HSE06 on r²SCAN geometries gives an O atom (bonded to 1 In and 3 Zn; 2.82 Å from the defect) at an O vacancy (charge +2; the missing O was bonded to 2 In and 2 Zn; nearest metals Zn at 2.2 Å, Zn at 2.7 Å, In at 2.8 Å, In at 3.0 Å and Zn at 3.1 Å) in amorphous In-Zn oxide (In:Zn = 1:2) (remark: such values missed their lab check; a learned potential made the glass; the sign means little, as η is near 1) a ¹⁷O quadrupole coupling constant (C_Q) of -2.50 MHz.